{"formula": "LaW8O24", "sg": "I4/mmm", "xc": "r2SCAN+U", "states at the Fermi level per eV per atom of its element (La 5d)": 0.018, "states at the Fermi level per eV per atom of its element (La 4f)": 0.020, "states at the Fermi level per eV per atom of its element (W 5d)": 0.45, "states at the Fermi level per eV per atom of its element (O 2p)": 0.030}
{"formula": "Zr2GaP", "sg": "#63", "xc": "r2SCAN", "permittivity at 633 nm (ε1)": 4.7, "permittivity at 633 nm (ε2)": 15}
{"formula": "Ru2Sb2O7", "sg": "#227", "xc": "HSE06", "calculated least direct gap [eV]": 0.75, "calculated band gap with spin-orbit coupling [eV]": 0.43, "calculated least direct gap with spin-orbit coupling [eV]": 0.48}
{"formula": "MgIn2GeN4", "sg": "I-42m", "xc": "r2SCAN shifted to the HSE06 gap", "calculated onset above band gap [eV]": 0.02, "onset of direct absorption at 10 per μm [eV]": 2.98, "direct absorption at 589 nm [per μm]": 2.6, "efficiency of an ideal solar cell 0.5 μm thick by direct absorption [%]": 22.7}